Relaxed structures from a DFT study of Ca on Al's site in Al7BN8 (Cm)

They can include metastable forms and reference structures, such as a clean host or a free molecule. Learned potentials proposed many of the starting structures, and made any amorphous part.

A periodic cell (Al41B6CaN48, charge -1), relaxed in r2SCAN with forces of up to 0.31 eV/Å left:
96
Lattice="9.7657 0 0.0055 4.8829 -9.1373 0.0027 -0.0177 0 -10.5579" pbc="T T T"
Al 4.866 -3.049 -10.554
Al 4.933 -6.085 -10.543
N 8.024 -2.998 -10.541
Al 9.893 -3.041 -10.535
Al 7.377 -4.501 -9.682
Al 2.513 -1.545 -9.678
Ca 7.415 -7.652 -9.604
N 5.169 -7.64 -9.625
N 10.326 -7.592 -9.623
Al 12.278 -7.584 -9.641
Al 2.47 -4.61 -9.644
N 5.488 -4.553 -9.64
N 10.369 -4.583 -9.625
N 5.522 -1.578 -9.618
Al 7.377 -1.55 -9.635
N 10.388 -1.489 -9.641
Al 4.959 -4.591 -7.862
Al 9.83 -4.56 -7.855
Al 4.953 -1.526 -7.859
Al 9.866 -1.518 -7.856
Al 4.882 -7.602 -7.834
Al 9.862 -7.643 -7.796
N 12.738 -7.486 -7.754
N 3.039 -4.708 -7.807
N 7.916 -4.464 -7.807
N 7.943 -1.644 -7.801
N 3.048 -1.421 -7.812
N 8.021 -7.77 -7.459
N 5.708 -9.118 -6.996
N 5.541 -6.1 -6.989
N 10.587 -6.078 -6.995
B 12.203 -6.103 -6.98
Al 2.505 -3.055 -7
N 5.712 -3.057 -7.017
B 7.339 -3.051 -6.999
N 10.428 -3.045 -6.999
N 5.56 -0.042 -6.969
Al 7.384 -0.021 -6.962
B 7.372 -9.083 -6.901
Al 7.39 -6.102 -6.916
N 12.75 -6.1 -5.387
N 7.863 -3.041 -5.42
Al 4.881 -6.095 -5.271
N 3.136 -3.062 -5.277
Al 5.007 -3.048 -5.265
Al 9.761 -3.05 -5.288
N 2.974 -0.042 -5.309
Al 4.871 -0.014 -5.263
N 8.013 -6.064 -5.194
Al 9.883 -6.09 -5.244
Al 0.137 0 -5.247
N 8.027 -0.003 -5.243
Al 12.263 -7.65 -4.36
N 10.382 -7.644 -4.363
N 5.487 -4.589 -4.361
Al 7.363 -4.569 -4.372
Al 2.501 -4.546 -4.38
N 10.391 -4.537 -4.366
Al 2.481 -1.597 -4.364
N 10.368 -1.561 -4.356
N 5.505 -1.512 -4.354
Al 7.383 -1.493 -4.366
N 5.504 -7.587 -4.35
Al 7.387 -7.582 -4.336
Al 4.975 -7.617 -2.568
Al 9.835 -7.609 -2.581
Al 4.957 -4.551 -2.579
N 7.923 -4.62 -2.58
Al 9.831 -4.57 -2.594
N 3.03 -1.712 -2.563
Al 4.944 -1.541 -2.579
Al 9.845 -1.515 -2.576
N 12.822 -7.738 -2.525
N 7.93 -7.501 -2.515
N 3.044 -4.455 -2.542
N 7.933 -1.391 -2.531
N 10.436 -6.088 -1.753
N 5.73 -0.003 -1.772
N 5.702 -6.072 -1.731
Al 12.264 -6.094 -1.725
B 7.364 -6.006 -1.712
B 2.464 -3.07 -1.736
N 10.593 -3.052 -1.737
N 5.548 -3.04 -1.711
Al 7.391 -3.022 -1.704
Al 2.52 -0.051 -1.74
N 0.67 -0.004 -1.715
B 7.336 -0.008 -1.738
N 7.947 -5.859 -0.288
N 2.989 -3.108 -0.133
N 3.275 -0.254 -0.133
N 7.821 -0.017 -0.144
Al 9.787 -6.062 -0.03
N 12.843 -6.075 0.004
Al 5.072 -0.042 -0.002
Al 9.718 -0.01 -0.006

A periodic cell (Al41B6CaN48, charge +1), relaxed in r2SCAN with forces of up to 0.48 eV/Å left:
96
Lattice="9.7657 0 0.0055 4.8829 -9.1373 0.0027 -0.0177 0 -10.5579" pbc="T T T"
Al 5.027 -6.118 -10.545
N 8.013 -3.095 -10.548
Al 9.895 -3.101 -10.528
Al 9.832 -6.15 -10.419
Al 2.502 -1.612 -9.765
N 10.605 -7.664 -9.696
Al 12.486 -7.627 -9.701
N 8.1 -6.162 -9.713
N 5.511 -4.563 -9.657
Al 7.347 -1.577 -9.667
N 10.393 -1.52 -9.657
N 5.073 -7.702 -9.611
Al 2.516 -4.642 -9.642
N 10.434 -4.589 -9.594
N 5.477 -1.594 -9.627
Al 7.368 -4.476 -9.507
Ca 7.245 -8.119 -9.031
N 8.552 -6.515 -8.279
Al 10.158 -7.427 -7.944
Al 9.746 -4.637 -7.859
Al 4.982 -4.54 -7.874
Al 9.79 -1.58 -7.899
Al 4.931 -1.461 -7.865
Al 4.817 -7.57 -7.808
N 3.101 -4.692 -7.801
N 7.892 -1.528 -7.816
N 2.973 -1.384 -7.774
N 12.741 -7.448 -7.716
N 7.841 -4.13 -7.712
Al 12.205 -9.093 -6.968
N 10.342 -9.04 -7.03
N 5.599 -6.098 -7.028
Al 7.421 -5.795 -7.019
Al 2.457 -3.134 -6.988
N 10.391 -3.065 -7.006
N 5.653 -2.967 -7.001
B 7.301 -2.911 -6.984
N 0.845 -0.042 -7.007
N 10.727 -5.987 -6.917
B 12.264 -6.041 -6.922
B 2.278 -0.469 -6.75
N 12.793 -6.082 -5.352
N 7.841 -2.984 -5.373
N 2.937 -0.082 -5.435
Al 9.749 -9.13 -5.298
Al 4.901 -6.083 -5.288
N 8.014 -6.084 -5.313
Al 9.899 -6.082 -5.257
N 3.097 -3.068 -5.267
Al 4.971 -3.031 -5.263
Al 9.737 -3.048 -5.286
N 12.852 -9.129 -5.248
Al 0.061 -0.017 -5.235
Al 7.346 -7.605 -4.481
N 5.486 -7.604 -4.389
N 10.342 -7.635 -4.358
Al 12.237 -7.632 -4.36
Al 2.47 -4.554 -4.364
N 5.5 -4.583 -4.378
Al 7.37 -4.558 -4.43
N 10.359 -1.554 -4.362
N 5.454 -1.484 -4.37
N 10.348 -4.543 -4.336
Al 2.458 -1.627 -4.325
Al 7.335 -1.48 -4.349
Al 4.914 -7.671 -2.607
Al 9.826 -7.614 -2.573
N 7.874 -7.47 -2.61
N 7.877 -4.775 -2.566
Al 4.914 -4.554 -2.606
Al 9.824 -4.615 -2.562
Al 4.926 -1.546 -2.584
Al 9.822 -1.547 -2.582
N 12.78 -7.751 -2.533
N 3.009 -4.469 -2.542
N 3.015 -1.692 -2.545
N 7.907 -1.446 -2.541
B 7.204 -6.129 -2.228
N 5.75 -6.12 -1.807
N 5.7 -0.023 -1.783
N 10.357 -6.114 -1.661
Al 12.222 -6.111 -1.697
B 2.447 -3.097 -1.734
N 5.531 -3.068 -1.738
Al 7.362 -3.08 -1.704
N 10.569 -3.076 -1.737
B 7.32 -0.056 -1.734
N 0.655 -0.02 -1.746
Al 2.493 -0.025 -1.711
N 3.001 -3.131 -0.161
N 7.853 -0.103 -0.207
N 3.251 -0.189 -0.091
N 12.94 -6.064 -0.036
Al 4.889 -3.076 -0.016
Al 9.714 -0.073 -0.049
Al 5.082 -0.025 -0.002

A periodic cell (Al41B6CaN48, charge +3), relaxed in r2SCAN with forces of up to 0.47 eV/Å left:
96
Lattice="9.7657 0 0.0055 4.8829 -9.1373 0.0027 -0.0177 0 -10.5579" pbc="T T T"
Al 4.858 -3.055 -10.554
Al 4.818 -6.031 -10.544
N 8.013 -3.101 -10.525
Al 9.894 -3.061 -10.525
Al 5.06 -0.051 -10.542
Al 10.14 -6.149 -10.419
N 10.61 -7.711 -9.656
N 5.09 -7.641 -9.669
Al 2.482 -1.476 -9.658
Al 12.49 -7.656 -9.649
Al 2.499 -4.556 -9.601
N 5.525 -4.591 -9.637
N 10.399 -4.549 -9.554
N 5.486 -1.602 -9.606
Al 7.355 -1.564 -9.642
N 10.367 -1.511 -9.627
N 8.414 -6.056 -9.414
Al 7.36 -4.366 -9.406
N 8.391 -6.733 -8.324
Al 10.131 -7.564 -7.923
Al 9.798 -1.547 -7.866
Al 4.937 -7.616 -7.845
N 3.062 -4.699 -7.792
Al 4.945 -4.57 -7.84
Al 9.834 -4.495 -7.782
N 7.899 -1.578 -7.791
Al 4.942 -1.498 -7.841
N 2.995 -1.402 -7.752
N 12.785 -7.47 -7.716
N 7.908 -4.206 -7.644
N 10.374 -9.099 -6.993
N 5.57 -6.106 -7.01
B 12.25 -6.092 -6.958
N 10.622 -6.032 -6.983
Al 7.361 -5.845 -6.958
Al 2.49 -3.107 -6.964
N 5.677 -3.018 -6.995
N 0.851 -0.039 -6.994
Al 12.239 -9.121 -6.948
N 10.428 -3.003 -6.946
B 7.327 -2.949 -6.933
B 2.295 -0.441 -6.787
N 12.737 -6.102 -5.379
N 7.847 -2.996 -5.355
N 2.943 -0.088 -5.434
Al 4.86 -6.11 -5.284
N 8.007 -6.113 -5.291
Al 9.889 -6.101 -5.252
N 3.118 -3.09 -5.254
Al 4.985 -3.051 -5.251
Al 4.867 -0.019 -5.279
Al 9.743 -3.037 -5.241
Al 0.07 -0.024 -5.231
N 7.981 -0.009 -5.23
Al 7.331 -7.63 -4.479
Al 12.228 -7.655 -4.359
N 5.477 -7.61 -4.37
Al 2.462 -4.565 -4.369
N 5.489 -4.613 -4.372
Al 7.359 -4.57 -4.438
N 5.468 -1.506 -4.359
N 10.333 -7.65 -4.349
N 10.342 -4.558 -4.337
Al 2.466 -1.646 -4.348
Al 7.343 -1.487 -4.331
N 10.368 -1.549 -4.328
Al 4.907 -7.696 -2.606
Al 9.822 -7.636 -2.571
N 7.853 -7.473 -2.57
N 7.866 -4.771 -2.575
Al 9.818 -4.614 -2.566
Al 4.903 -4.543 -2.614
N 3.042 -1.764 -2.566
Al 4.956 -1.573 -2.584
Al 9.811 -1.55 -2.563
N 12.781 -7.759 -2.518
N 3.003 -4.486 -2.526
N 7.903 -1.448 -2.51
B 7.179 -6.092 -2.302
N 5.735 -6.12 -1.777
Al 2.516 -0.197 -1.772
N 5.694 -0.035 -1.764
N 10.349 -6.124 -1.669
Al 12.217 -6.122 -1.738
B 2.443 -3.111 -1.721
N 5.529 -3.086 -1.711
Al 7.355 -3.085 -1.685
N 10.567 -3.085 -1.726
B 7.313 -0.069 -1.717
N 0.686 -0.023 -1.709
N 7.853 -0.1 -0.186
Ca 7.142 -7.359 -0.05
N 2.98 -3.071 -0.115
N 3.243 -0.144 -0.095
N 12.78 -6.042 0
Al 9.703 -0.082 -0.016

A periodic cell (Al41B6CaN48, atomic moments summing to 0.7 μB), relaxed in r2SCAN with forces of up to 0.19 eV/Å left:
96
Lattice="9.7657 0 0.0055 4.8829 -9.1373 0.0027 -0.0177 0 -10.5579" pbc="T T T"
Al 4.858 -3.039 -10.553
Al 4.94 -6.082 -10.539
N 12.827 -6.069 -10.549
N 8.015 -2.997 -10.541
Al 9.885 -3.031 -10.534
Al 7.362 -4.493 -9.687
Al 2.492 -1.524 -9.675
N 5.235 -7.631 -9.618
N 10.302 -7.577 -9.615
Al 12.273 -7.577 -9.648
Al 2.469 -4.596 -9.645
N 10.365 -4.576 -9.627
N 5.479 -4.542 -9.641
N 5.506 -1.562 -9.615
Al 7.367 -1.541 -9.638
N 10.375 -1.482 -9.637
Ca 7.47 -7.61 -9.519
Al 4.949 -4.578 -7.868
Al 9.828 -4.551 -7.86
Al 4.948 -1.518 -7.855
Al 9.85 -1.523 -7.86
Al 4.872 -7.598 -7.84
Al 9.97 -7.629 -7.787
N 12.727 -7.482 -7.756
N 3.035 -4.696 -7.801
N 7.916 -4.473 -7.822
N 7.929 -1.647 -7.795
N 3.031 -1.391 -7.793
N 8.033 -7.793 -7.37
N 5.704 -9.124 -6.998
N 5.531 -6.095 -6.994
N 10.585 -6.059 -6.984
B 12.207 -6.082 -6.971
Al 2.492 -3.05 -6.993
N 5.703 -3.047 -7.011
B 7.321 -3.014 -6.986
N 10.419 -3.04 -6.997
N 5.562 -0.04 -6.959
Al 7.39 -0.023 -6.956
Al 7.355 -6.022 -6.894
B 2.453 -0.028 -6.9
N 12.745 -6.088 -5.387
N 7.857 -3.032 -5.421
Al 4.872 -6.087 -5.266
N 3.13 -3.049 -5.272
Al 5.002 -3.039 -5.257
Al 9.758 -3.039 -5.283
N 2.977 -0.026 -5.335
Al 4.885 -0.01 -5.25
Al 5.011 -9.129 -5.239
N 12.906 -9.132 -5.236
N 8.02 -6.065 -5.204
Al 9.896 -6.077 -5.231
N 5.5 -7.579 -4.352
N 10.379 -7.636 -4.358
Al 12.261 -7.641 -4.353
N 5.487 -4.584 -4.362
Al 7.361 -4.557 -4.364
Al 2.497 -4.532 -4.369
N 10.386 -4.525 -4.36
Al 7.379 -1.484 -4.356
N 10.369 -1.548 -4.355
Al 7.376 -7.571 -4.331
Al 2.477 -1.593 -4.35
N 5.501 -1.505 -4.346
Al 4.967 -7.609 -2.567
Al 9.832 -7.6 -2.577
N 7.919 -4.626 -2.573
Al 9.831 -4.559 -2.588
Al 4.955 -4.541 -2.576
Al 4.943 -1.53 -2.571
Al 9.84 -1.502 -2.571
N 12.815 -7.728 -2.521
N 7.926 -7.485 -2.52
N 3.042 -4.438 -2.535
N 3.029 -1.682 -2.549
N 7.928 -1.38 -2.526
N 10.604 -9.128 -1.755
N 5.544 -9.129 -1.71
B 12.214 -9.133 -1.729
N 5.697 -6.064 -1.732
N 10.432 -6.08 -1.749
Al 12.263 -6.08 -1.722
B 7.353 -6.005 -1.718
B 2.456 -3.052 -1.731
N 5.544 -3.032 -1.707
Al 7.385 -3.014 -1.706
N 10.587 -3.039 -1.733
Al 2.508 -0.02 -1.724
N 7.925 -5.879 -0.282
N 2.982 -3.083 -0.125
N 3.236 -0.188 -0.093
N 7.823 -0.003 -0.134
Al 14.611 -9.131 0.003
Al 9.78 -6.045 -0.035
Al 5.049 -0.031 0.003

A periodic cell (Al41B6CaN48, charge +2, atomic moments summing to 0.7 μB), relaxed in r2SCAN with forces of up to 0.53 eV/Å left:
96
Lattice="9.7657 0 0.0055 4.8829 -9.1373 0.0027 -0.0177 0 -10.5579" pbc="T T T"
N 8.014 -3.11 -10.541
Al 9.896 -3.09 -10.537
Al 9.916 -6.162 -10.442
Al 2.514 -1.628 -9.78
N 10.601 -7.676 -9.691
Al 12.479 -7.638 -9.706
N 5.521 -4.586 -9.653
Al 7.347 -1.578 -9.668
N 10.403 -1.513 -9.656
N 5.076 -7.695 -9.608
N 8.212 -6.146 -9.577
Al 2.518 -4.634 -9.648
N 10.427 -4.584 -9.596
N 5.474 -1.603 -9.626
Al 7.36 -4.454 -9.477
Ca 7.17 -8.247 -8.977
N 8.468 -6.621 -8.298
Al 10.181 -7.459 -7.938
Al 4.964 -4.547 -7.872
Al 9.793 -1.552 -7.897
Al 4.939 -1.474 -7.861
Al 4.79 -7.556 -7.802
N 3.081 -4.687 -7.805
Al 9.81 -4.529 -7.841
N 7.895 -1.543 -7.817
N 2.979 -1.376 -7.768
N 12.71 -7.447 -7.724
N 7.888 -4.161 -7.698
N 10.344 -9.054 -7.024
Al 12.207 -9.109 -6.962
N 5.584 -6.095 -7.025
Al 7.397 -5.795 -6.985
Al 2.476 -3.114 -6.978
N 5.668 -2.989 -7.006
N 10.414 -3.013 -6.985
B 7.321 -2.928 -6.968
N 0.849 -0.027 -7.004
N 10.672 -5.973 -6.948
B 12.24 -6.035 -6.935
B 2.279 -0.475 -6.725
N 12.768 -6.08 -5.375
N 7.845 -2.989 -5.373
N 2.937 -0.083 -5.422
Al 9.748 -9.136 -5.291
Al 4.886 -6.082 -5.284
N 8.007 -6.091 -5.303
Al 9.888 -6.079 -5.256
N 3.107 -3.066 -5.262
Al 4.981 -3.033 -5.26
Al 9.74 -3.035 -5.27
N 12.855 -9.133 -5.248
Al 0.061 -0.015 -5.227
Al 7.337 -7.607 -4.471
N 5.478 -7.599 -4.387
N 10.338 -7.635 -4.366
Al 12.231 -7.635 -4.367
Al 2.467 -4.552 -4.371
N 5.498 -4.587 -4.379
Al 7.369 -4.562 -4.42
N 5.458 -1.486 -4.369
N 10.363 -1.548 -4.354
N 10.346 -4.54 -4.342
Al 2.462 -1.631 -4.312
Al 7.337 -1.481 -4.344
Al 4.911 -7.674 -2.609
Al 9.824 -7.62 -2.581
N 7.872 -7.47 -2.603
N 7.877 -4.779 -2.561
Al 4.915 -4.553 -2.61
Al 9.823 -4.613 -2.568
Al 4.93 -1.551 -2.583
Al 9.822 -1.545 -2.579
N 12.777 -7.753 -2.538
N 3.009 -4.47 -2.548
N 3.019 -1.694 -2.532
N 7.908 -1.448 -2.535
B 7.199 -6.13 -2.229
N 5.746 -6.122 -1.801
N 5.697 -0.024 -1.782
N 10.362 -6.116 -1.673
Al 12.229 -6.112 -1.716
B 2.449 -3.099 -1.743
N 5.535 -3.073 -1.735
Al 7.363 -3.085 -1.705
N 10.571 -3.079 -1.738
B 7.316 -0.06 -1.739
N 0.654 -0.019 -1.744
Al 2.49 -0.023 -1.708
N 3.011 -3.14 -0.166
N 7.851 -0.107 -0.205
N 3.242 -0.168 -0.078
Al 9.709 -0.071 -0.055
Al 5.017 -6.122 0.001
N 12.917 -6.069 -0.037
Al 4.899 -3.086 -0.018
Al 5.076 -0.035 -0.005

A periodic cell (Al41B6CaN48, charge -1), relaxed in r2SCAN with forces of up to 0.31 eV/Å left:
96
Lattice="9.7657 0 0.0055 4.8829 -9.1373 0.0027 -0.0177 0 -10.5579" pbc="T T T"
Al 9.892 -9.124 -10.542
N 12.893 -6.074 -10.545
Al 4.865 -3.032 -10.535
N 8.009 -3.02 -10.533
Al 9.882 -3.045 -10.513
N 3.142 -0.001 -10.537
N 5.575 -7.629 -9.935
Al 7.401 -7.548 -9.765
N 10.386 -7.576 -9.693
Al 12.252 -7.568 -9.652
Al 7.374 -4.527 -9.65
Al 2.48 -4.605 -9.646
N 10.36 -4.602 -9.634
N 5.491 -4.535 -9.639
Al 2.479 -1.464 -9.614
N 5.479 -1.529 -9.625
Al 7.364 -1.531 -9.643
N 10.363 -1.486 -9.608
N 7.981 -7.294 -8.055
Al 9.797 -7.546 -7.914
Al 9.796 -4.589 -7.864
Ca 5.146 -7.699 -7.798
N 12.609 -7.449 -7.807
N 3.034 -4.72 -7.821
Al 4.957 -4.529 -7.847
N 7.91 -4.296 -7.808
N 7.901 -1.578 -7.799
Al 9.798 -1.637 -7.835
Al 4.952 -1.48 -7.846
N 3.045 -1.491 -7.736
B 12.17 -6.121 -7.062
N 10.349 -9.085 -7.003
Al 12.201 -9.077 -6.985
N 10.572 -6.064 -7.004
Al 7.41 -5.938 -6.996
Al 2.479 -3.157 -6.957
N 10.413 -3.131 -6.979
N 5.698 -2.97 -7.012
B 7.327 -3.002 -7.017
N 5.622 -5.822 -6.833
N 0.935 -0.408 -6.778
B 2.357 -0.54 -6.697
N 7.859 -3.038 -5.402
N 8.041 -6.094 -5.252
Al 9.908 -6.103 -5.258
N 12.752 -6.105 -5.339
Al 9.755 -3.086 -5.266
Al 5.014 -3.046 -5.259
N 3 -0.112 -5.339
Al 4.887 -0.011 -5.274
N 8.001 -0.009 -5.259
Al 4.877 -6.049 -5.233
N 3.129 -3.082 -5.236
Al 0.1 -0.077 -5.162
N 10.383 -7.656 -4.357
N 5.501 -7.612 -4.38
Al 7.381 -7.601 -4.402
Al 12.266 -7.649 -4.353
Al 7.37 -4.601 -4.377
Al 7.372 -1.504 -4.364
Al 2.496 -4.571 -4.342
N 5.498 -4.553 -4.309
N 10.388 -4.564 -4.339
Al 2.482 -1.637 -4.284
N 10.367 -1.626 -4.286
N 5.499 -1.502 -4.349
Al 4.981 -7.624 -2.583
Al 9.833 -7.607 -2.587
N 7.922 -7.512 -2.555
N 7.93 -4.663 -2.55
Al 9.841 -4.58 -2.576
Al 4.948 -4.524 -2.566
Al 4.968 -1.531 -2.569
N 12.819 -7.748 -2.514
N 3.037 -4.433 -2.496
N 3.054 -1.676 -2.484
Al 9.821 -1.552 -2.546
N 7.915 -1.402 -2.519
N 5.713 -6.053 -1.798
B 7.346 -6.03 -1.753
N 0.671 -0.035 -1.771
N 10.596 -9.133 -1.742
B 12.229 -9.132 -1.713
N 10.437 -6.095 -1.74
Al 12.273 -6.098 -1.702
B 2.461 -3.053 -1.685
N 10.593 -3.061 -1.699
N 5.545 -3.029 -1.688
Al 7.383 -3.042 -1.698
Al 2.506 -0.007 -1.704
N 7.887 -6.016 -0.241
Al 4.896 -9.136 -0.051
N 2.982 -3.034 -0.086
N 7.875 -0.002 -0.133
Al 5.024 -6.067 -0.035
Al 9.768 -6.085 -0.026

A periodic cell (Al41B6CaN48, charge +1, atomic moments summing to 1.5 μB), relaxed in r2SCAN with forces of up to 0.23 eV/Å left:
96
Lattice="9.7657 0 0.0055 4.8829 -9.1373 0.0027 -0.0177 0 -10.5579" pbc="T T T"
Al 4.869 -3.036 -10.55
Al 4.99 -0.008 -10.553
N 12.886 -6.081 -10.542
N 8.019 -3.035 -10.534
Al 9.893 -3.047 -10.537
N 3.129 -0.011 -10.549
N 5.529 -7.639 -9.837
Al 7.359 -7.64 -9.699
Al 12.188 -7.568 -9.735
Al 2.487 -4.595 -9.652
Al 7.36 -4.525 -9.652
Al 7.366 -1.544 -9.67
N 10.319 -7.587 -9.641
N 10.373 -4.593 -9.637
N 5.48 -4.534 -9.636
Al 2.495 -1.487 -9.647
N 5.494 -1.536 -9.639
N 10.373 -1.484 -9.633
Al 9.778 -7.627 -7.858
Al 9.819 -4.567 -7.876
Al 4.957 -4.54 -7.851
Al 9.806 -1.642 -7.891
Al 4.97 -1.519 -7.869
Ca 4.946 -7.724 -7.766
N 7.835 -7.748 -7.794
N 12.46 -7.424 -7.792
N 3.02 -4.699 -7.8
N 7.926 -4.416 -7.81
N 7.919 -1.615 -7.816
N 3.079 -1.431 -7.797
N 10.379 -9.13 -6.987
N 10.539 -6.082 -7
Al 7.379 -6.044 -6.956
B 12.169 -6.028 -6.976
Al 2.511 -3.064 -6.975
B 7.33 -3.054 -6.988
N 10.434 -3.087 -6.985
N 5.722 -3.005 -7.013
Al 7.312 -0.051 -6.951
N 5.589 -5.899 -6.881
B 2.535 -0.121 -6.934
N 0.989 -0.342 -6.83
N 12.737 -6.077 -5.398
N 7.871 -3.045 -5.406
N 3.025 -0.025 -5.366
N 12.917 -9.132 -5.269
Al 9.766 -3.073 -5.27
N 3.149 -3.05 -5.257
Al 5.028 -3.037 -5.255
N 8.035 -6.087 -5.237
Al 9.895 -6.094 -5.225
Al 4.883 -6.031 -5.24
Al 4.902 -0.001 -5.246
Al 0.122 -0.039 -5.142
N 5.505 -7.582 -4.381
Al 7.394 -7.581 -4.366
Al 12.272 -7.63 -4.362
Al 7.378 -4.597 -4.353
Al 2.501 -4.526 -4.354
N 5.52 -1.494 -4.351
Al 7.388 -1.502 -4.357
N 10.399 -7.64 -4.349
N 5.505 -4.555 -4.318
N 10.392 -4.548 -4.345
Al 2.519 -1.579 -4.342
N 10.396 -1.594 -4.332
Al 4.975 -7.61 -2.58
Al 9.844 -7.599 -2.575
Al 9.847 -4.579 -2.571
Al 4.96 -4.529 -2.564
Al 4.972 -1.532 -2.574
Al 9.841 -1.538 -2.563
N 12.82 -7.734 -2.527
N 7.928 -7.486 -2.525
N 7.937 -4.683 -2.518
N 3.047 -4.431 -2.516
N 3.056 -1.656 -2.514
N 7.931 -1.393 -2.525
N 5.717 -6.064 -1.769
N 0.669 -0.016 -1.77
N 10.599 -9.129 -1.741
B 12.222 -9.131 -1.735
B 7.343 -6.074 -1.729
N 10.437 -6.091 -1.715
Al 12.275 -6.079 -1.714
N 10.602 -3.05 -1.725
B 2.467 -3.044 -1.714
N 5.555 -3.03 -1.697
Al 7.391 -3.042 -1.701
Al 2.507 -0.002 -1.716
Al 4.888 -9.135 -0.054
N 12.746 -9.13 -0.13
N 7.871 -6.067 -0.133
N 2.988 -3.04 -0.114
Al 5.023 -6.074 -0.014
Al 9.755 -6.074 -0.012

A periodic cell (Al41B6CaN48, charge +3, atomic moments summing to 1.4 μB), relaxed in r2SCAN with forces of up to 0.25 eV/Å left:
96
Lattice="9.7657 0 0.0055 4.8829 -9.1373 0.0027 -0.0177 0 -10.5579" pbc="T T T"
N 7.999 -9.127 -10.48
Al 4.829 -3.069 -10.533
N 7.998 -3.058 -10.536
Al 9.871 -3.023 -10.497
Al 12.076 -7.647 -10.044
N 10.254 -7.574 -9.74
Al 8.228 -7.504 -9.741
Al 2.45 -4.57 -9.594
N 5.448 -4.596 -9.602
Al 7.354 -4.555 -9.638
N 10.361 -4.558 -9.595
N 5.441 -1.583 -9.607
Al 7.296 -1.631 -9.64
Al 2.479 -1.472 -9.584
N 10.348 -1.432 -9.57
N 4.356 -7.764 -9.418
N 13.229 -7.932 -8.465
Ca 6.025 -7.862 -8.028
N 8.164 -7.192 -7.979
Al 9.951 -7.496 -7.82
Al 4.981 -4.582 -7.792
Al 9.779 -4.556 -7.847
N 7.903 -4.299 -7.797
N 7.912 -1.671 -7.827
Al 9.799 -1.648 -7.799
Al 4.981 -1.492 -7.821
N 3.041 -4.703 -7.732
N 3.073 -1.44 -7.705
N 10.505 -9.055 -7.045
N 10.695 -6.009 -6.959
N 10.433 -3.126 -6.96
N 5.701 -3.008 -6.993
B 7.33 -3.026 -6.995
Al 7.458 -0.08 -7.032
N 5.621 -6.006 -6.916
Al 7.443 -5.865 -6.922
Al 2.494 -3.07 -6.919
B 12.132 -5.655 -6.731
N 0.955 -0.426 -6.733
B 2.385 -0.576 -6.611
N 12.75 -6.018 -5.391
N 7.866 -3.03 -5.403
Al 9.816 -9.136 -5.286
N 12.906 -9.098 -5.308
Al 4.913 -6.083 -5.272
N 3.036 -0.084 -5.325
N 8.044 -6.067 -5.211
Al 9.892 -6.067 -5.199
N 3.132 -3.028 -5.209
Al 5.015 -3.047 -5.237
Al 9.762 -3.043 -5.243
Al 0.111 -0.03 -5.153
Al 7.38 -7.582 -4.365
N 10.38 -7.633 -4.379
Al 12.248 -7.623 -4.39
N 5.505 -1.496 -4.366
Al 7.373 -1.489 -4.397
N 5.501 -7.594 -4.339
N 5.487 -4.587 -4.315
Al 7.362 -4.576 -4.344
Al 2.5 -4.481 -4.293
N 10.397 -4.524 -4.331
N 10.363 -1.574 -4.254
Al 2.475 -1.593 -4.245
N 12.79 -7.707 -2.565
Al 4.932 -7.614 -2.573
Al 9.806 -7.606 -2.615
Al 4.959 -4.547 -2.552
Al 9.803 -4.54 -2.591
Al 4.92 -1.562 -2.602
N 7.888 -1.405 -2.559
N 7.895 -7.492 -2.505
N 7.892 -4.683 -2.521
N 3.045 -4.386 -2.486
Al 9.807 -1.52 -2.528
N 3.01 -1.644 -2.435
N 10.42 -6.075 -1.802
Al 12.242 -6.044 -1.813
B 7.253 -0.116 -1.806
N 5.649 -0.018 -1.808
Al 7.345 -9.113 -1.651
N 5.677 -6.112 -1.665
B 7.353 -6.075 -1.723
Al 7.359 -3.05 -1.704
B 2.437 -3.026 -1.675
N 5.523 -3.038 -1.679
N 10.569 -3.04 -1.679
N 5.493 -9.112 -1.642
N 7.686 -0.126 -0.274
N 7.918 -6.025 -0.209
Al 9.847 -5.921 -0.114
Al 9.541 -0.166 -0.06
Al 5.033 -0.123 -0.058
Al 4.835 -5.997 -0.01
N 12.752 -6.039 -0.039
N 2.956 -3.029 -0.045
